Simulation summary

bond cleavage in SiI3OCH3* to yield CH3O* and SiI3* on the Si-terminated HfSi(210) slab (bulk cell with b < c < a) by rev-vdW-DF2 (remark: not checked against measurements; an adsorbate has partly split) -> reaction energy (each species adsorbed separately) -0.63 eV
gaseous RuF2(OH), name: difluoro(hydroxo)ruthenium by binary-encounter-Bethe (BEB) theory on G0W0 levels//ωB97X-D3(BJ) (remark: not checked against measurements) -> total electron-impact ionization cross section at 12 eV 0.135 Å², total electron-impact ionization cross section at 15 eV 0.798 Å², total electron-impact ionization cross section at 20 eV 2.69 Å², total electron-impact ionization cross section at 30 eV 5.59 Å², total electron-impact ionization cross section at 50 eV 8.38 Å², total electron-impact ionization cross section at 70 eV 9.43 Å²